DFT results

At the r2SCAN+rVV10 with HSE06 band edges level, F-43m ThNiSn(110) on Pbam PbZrO3(100) shows a band offset VBM(film) − VBM(substrate) of 2.44 eV and a band offset CBM(film) − CBM(substrate) of -0.86 eV. According to r2SCAN+rVV10, I-42d ZnSnAs2(110) on I-42d ZnGeAs2(110) (remark: not checked against measurements) has a band offset VBM(film) − VBM(substrate) of -0.01 eV and a band offset CBM(film) − CBM(substrate) of -0.33 eV. At the r2SCAN+rVV10 level, cubic InAs(100) with a chalcopyrite CuInTe2(001) overlayer, lattice match 2 (remark: not checked against measurements) shows a band offset VBM(film) − VBM(substrate) of 0.77 eV and a band offset CBM(film) − CBM(substrate) of 1.03 eV. At the r2SCAN+rVV10 with HSE06 band edges level, tetragonal Ba2HfS4(001) with a rhombohedral NiTiO3(10-11) overlayer shows a band offset VBM(film) − VBM(substrate) of -0.88 eV and a band offset CBM(film) − CBM(substrate) of 1.67 eV. According to r2SCAN+rVV10 with HSE06 band edges, cubic BaO(100) with an orthorhombic K2PtS2(001) overlayer has a band offset VBM(film) − VBM(substrate) of 0.69 eV and a band offset CBM(film) − CBM(substrate) of -0.13 eV. According to HSE06, tetragonal CuInS2(110) with a tetragonal CuAlSe2(110) overlayer, lattice match 2 has a band offset VBM(film) − VBM(substrate) of 0.05 eV. According to r2SCAN+rVV10 with HSE06 band edges, chalcopyrite CuAlTe2(001) with a hexagonal KSnAs(10-10) overlayer has a band offset VBM(film) − VBM(substrate) of 1.16 eV and a band offset CBM(film) − CBM(substrate) of -0.09 eV. At the r2SCAN+rVV10 with HSE06 band edges level, P21 HfZrO4(001) [ferroelectric hafnia (100)] on I41/a CaMoO4(001) shows a band offset VBM(film) − VBM(substrate) of 0.57 eV and a band offset CBM(film) − CBM(substrate) of 1.47 eV. According to r2SCAN+rVV10 with HSE06 band edges, cubic ZnSe(110) with a trigonal CdAs2O6(10-11) overlayer has a band offset VBM(film) − VBM(substrate) of -2.59 eV and a band offset CBM(film) − CBM(substrate) of -0.71 eV. At the r2SCAN+rVV10 with HSE06 band edges level, tetragonal InGaAs2(100) [zincblende (110)] with a tetragonal AgInSe2(110) overlayer (remark: not checked against measurements) shows a band offset VBM(film) − VBM(substrate) of -0.59 eV and a band offset CBM(film) − CBM(substrate) of -0.27 eV. According to r2SCAN+rVV10 with HSE06 band edges, Fm-3m CaF2(111) on P21/c La2SiO5(010) has a band offset VBM(film) − VBM(substrate) of -2.98 eV and a band offset CBM(film) − CBM(substrate) of 0.27 eV. According to r2SCAN+rVV10 with HSE06 band edges, F-43m AlP(110) on R-3c Ga2O3(01-12) has a band offset VBM(film) − VBM(substrate) of 2.88 eV and a band offset CBM(film) − CBM(substrate) of 0.51 eV.